When trigonal Ac2SiBr2 in P-3m1, #164 is calculated with HISS, the calculated lowest direct bandgap is 1.013 eV.

We ran DFT (PBEsol) on a (110)-oriented cubic In2Ir surface in Fm-3m, #225 (slab thickness = 8.9 Å) and found that its WF is 4.38 eV.

When a (100)-oriented monoclinic AlB5N6 surface in C2, #5 (slab thickness = 11.9 Å) is calculated with PBEsol+D3(BJ), the ionization potential is 6.86 eV.

When a (001)-oriented tetragonal ZnSrCl4 surface in I4_1/a, #88 (slab thickness = 14.3 Å) is calculated with optB86b-vdW, the EA is 3.38 eV.

When Au3Cu in Pm-3m is calculated with HSEsol, the DOS near E_F (about ±0.4 eV) is 0.237 states/eV per atom.

We ran DFT (LDA) on Nb_Sn (site 1 of 2) in trigonal PtSn2HfSe8 in P3m1, #156 (1/6 substitution) (remark: doubtful: it includes the strain energy of another functional's geometry) and found that its ΔE_sub is -1.13 eV.

When a (001)-oriented orthorhombic InSc2N surface in Cmcm, #63 (slab thickness = 6.7 Å) is calculated with AM05, the WF is 3.11 eV.

We ran hybrid DFT (HSE06) on a (110)-oriented orthorhombic Ni3Fr2S4 surface in Fmmm, #69 (slab thickness = 7.6 Å) and found that its ionization potential is 3.44 eV.